Computed values

formula & space group & system & experiment & method & result \\
\hline
AlB2-type ScB2 & P6/mmm & - & - & PW91 & electronic density of states near the Fermi level (within about 0.2 eV) 0.312 states/eV per atom; ⟨v$_{F}$⟩ 5.919 10⁵ m/s; direction-averaged ω$_{p}$ 5.497 eV; unscreened plasma energy in the basal plane 5.636 eV; Drude ħω_p (c-axis component) 5.209 eV; direction-averaged ρλ 10.10 10⁻¹⁶ Ω m² \\
MoB (molybdenum monoboride) & Cmcm & on the lattice of NbB & - & GGA-PBEsol & electronic density of states near the Fermi level (within about 0.2 eV) 0.527 states/eV per atom; ⟨v$_{F}$⟩ 5.091 10⁵ m/s; direction-averaged ω$_{p}$ 6.162 eV; direction-averaged ρλ 7.569 10⁻¹⁶ Ω m² \\
MgAgAs-type LuAuSn & - & - & - & GGA-PBEsol & electronic density of states near the Fermi level (within about 0.2 eV) 0.072 states/eV per atom; isotropic shear modulus μ (Hill approximation) 47.25 GPa; E$_{VRH}$ 121.8 GPa; c$_{11}$ 147.8 GPa; c$_{12}$ 70.66 GPa; c$_{44}$ 54.14 GPa \\
TaCuNiAl & P4mm & - & - & DFT-LDA & electronic density of states near the Fermi level (within about 0.2 eV) 0.702 states/eV per atom; ⟨v$_{F}$⟩ 4.547 10⁵ m/s \\
ZrTaGe2 & P4/mmm & - & - & GGA-PBE & electronic density of states near the Fermi level (within about 0.2 eV) 0.529 states/eV per atom; ⟨v$_{F}$⟩ 4.564 10⁵ m/s \\
hcp magnesium & - & +1.5% biaxial strain in the (10-10) plane & - & GGA-PBEsol & electronic density of states near the Fermi level (within about 0.2 eV) 0.424 states/eV per atom; direction-averaged ω$_{p}$ 7.799 eV; direction-averaged ρλ 9.387 10⁻¹⁶ Ω m²; average in-plane stress (tensile positive) 0.528 GPa \\
RhO$_{2}$ (rhodium dioxide) & P4$_{2}$/mnm & at 3 GPa & - & r2SCAN meta-GGA & electronic density of states near the Fermi level (within about 0.2 eV) 0.601 states/eV per atom; direction-averaged ω$_{p}$ 3.740 eV; unscreened plasma energy in the basal plane 3.929 eV; Drude ħω_p (c-axis component) 3.330 eV; direction-averaged ρλ 11.04 10⁻¹⁶ Ω m²; ρλ perpendicular to the c-axis 10.52 10⁻¹⁶ Ω m² \\
hexagonal tungsten carbide & P$\bar{6}$m2 & +0.75% biaxial strain in the (10-10) plane & - & GGA-PBEsol & electronic density of states near the Fermi level (within about 0.2 eV) 0.143 states/eV per atom; direction-averaged ω$_{p}$ 3.206 eV; direction-averaged ρλ 26.30 10⁻¹⁶ Ω m²; strain energy E$_{s}$ 3.137 meV per atom; average in-plane stress (tensile positive) 6.580 GPa \\
Au (gold) & - & +2% biaxial strain in the (001) plane & unstrained Au (Fm-3m): plasma energy = 8.83 eV (optical constants), plasma energy = 8.7 eV, plasma energy = 9.1 eV (Drude plasma energy) & GGA-PBEsol & electronic density of states near the Fermi level (within about 0.2 eV) 0.285 states/eV per atom; ⟨v$_{F}$⟩ 13.43 10⁵ m/s; direction-averaged ω$_{p}$ 8.914 eV; unscreened plasma energy in the basal plane 8.921 eV; Drude ħω_p (c-axis component) 8.899 eV; direction-averaged ρλ 8.379 10⁻¹⁶ Ω m² \\
VMo$_{3}$N$_{4}$ & P$\bar{6}$m2 & - & - & DFT-LDA & electronic density of states near the Fermi level (within about 0.2 eV) 0.469 states/eV per atom \\
AlB2-type zirconium diboride & - & +0.5% biaxial strain in the (10-10) plane & - & r2SCAN meta-GGA & electronic density of states near the Fermi level (within about 0.2 eV) 0.100 states/eV per atom; strain energy E$_{s}$ 0.957 meV per atom; average in-plane stress (tensile positive) 2.963 GPa \\
SrAlSi & P$\bar{6}$m2 & - & - & PW91 & electronic density of states near the Fermi level (within about 0.2 eV) 0.409 states/eV per atom; ⟨v$_{F}$⟩ 5.755 10⁵ m/s \\
Ag (silver) & - & +1.5% biaxial strain in the (001) plane & - & SCC-DFTB (tight binding) & electronic density of states near the Fermi level (within about 0.2 eV) 0.338 states/eV per atom; ⟨v$_{F}$⟩ 11.65 10⁵ m/s \\
Hf$_{2}$TiN$_{3}$ & P$\bar{3}$m1 & - & - & WC & electronic density of states near the Fermi level (within about 0.2 eV) 0.332 states/eV per atom \\
TiMoC & R3m & on the lattice of WMoC & - & GGA-PBEsol & electronic density of states near the Fermi level (within about 0.2 eV) 0.720 states/eV per atom; ⟨v$_{F}$⟩ 2.628 10⁵ m/s \\
VTaCN & P$\bar{6}$m2 & - & - & GGA-PBEsol & electronic density of states near the Fermi level (within about 0.2 eV) 0.518 states/eV per atom; ⟨v$_{F}$⟩ 4.610 10⁵ m/s; isotropic shear modulus μ (Hill approximation) 104.3 GPa; E$_{VRH}$ 278.0 GPa; c$_{11}$ 395.8 GPa; c$_{12}$ 294.1 GPa \\
Ti2PtAl & P4/mmm & - & - & GGA-PBEsol & electronic density of states near the Fermi level (within about 0.2 eV) 1.147 states/eV per atom; ⟨v$_{F}$⟩ 3.110 10⁵ m/s \\
Ti$_{4}$V$_{2}$CN & P$\bar{3}$m1 & - & - & DFT-LDA & electronic density of states near the Fermi level (within about 0.2 eV) 1.167 states/eV per atom \\
HfVNbN$_{3}$ & I4mm & on the lattice of HfTiNbN3 & - & GGA-PBEsol & electronic density of states near the Fermi level (within about 0.2 eV) 0.552 states/eV per atom; direction-averaged ω$_{p}$ 6.456 eV; unscreened plasma energy in the basal plane 7.856 eV; Drude ħω_p (c-axis component) 1.276 eV; direction-averaged ρλ 7.014 10⁻¹⁶ Ω m²; ρλ perpendicular to the c-axis 4.749 10⁻¹⁶ Ω m² \\
TaVC$_{2}$ & P$\bar{6}$m2 & on the lattice of TaNbC2 & - & r2SCAN meta-GGA & electronic density of states near the Fermi level (within about 0.2 eV) 0.351 states/eV per atom; ⟨v$_{F}$⟩ 3.692 10⁵ m/s; electron spin polarization in an energy window around E$_{F}$ 4.73 %; largest local magnetic moment (spin contribution) 0.952 μ_B \\
white tin (tin) & - & - & - & revPBE & electronic density of states near the Fermi level (within about 0.2 eV) 0.456 states/eV per atom; ⟨v$_{F}$⟩ 13.15 10⁵ m/s \\
L12 MgAg$_{3}$ & - & -0.8% biaxial strain in the (001) plane & - & GGA-PBE & electronic density of states near the Fermi level (within about 0.2 eV) 0.284 states/eV per atom; ⟨v$_{F}$⟩ 12.55 10⁵ m/s; average in-plane stress (tensile positive) -0.559 GPa \\
NbWSi4 & P4/mmm & on the lattice of VWSi4 & - & r2SCAN meta-GGA & electronic density of states near the Fermi level (within about 0.2 eV) 0.203 states/eV per atom; direction-averaged ω$_{p}$ 3.981 eV; unscreened plasma energy in the basal plane 4.521 eV; direction-averaged ρλ 21.24 10⁻¹⁶ Ω m²; ρλ perpendicular to the c-axis 16.74 10⁻¹⁶ Ω m²; out-of-plane (c-axis) ρλ product 46.01 10⁻¹⁶ Ω m² \\
delta-AuSn & P63/mmc & at 4 GPa & - & GGA-PBEsol & electronic density of states near the Fermi level (within about 0.2 eV) 0.317 states/eV per atom; ⟨v$_{F}$⟩ 11.58 10⁵ m/s; direction-averaged ω$_{p}$ 7.478 eV; unscreened plasma energy in the basal plane 7.715 eV; Drude ħω_p (c-axis component) 6.978 eV; direction-averaged ρλ 10.66 10⁻¹⁶ Ω m² \\